[DFT (LDA)] RuMoVTiN₂ (C2, No. 5) (remark: doubtful: it includes the strain energy of another functional's geometry): mixing energy relative to Ti₂MoRuN₂ and V₂MoRuN₂ in the Imm2 structure = -1.203 meV/atom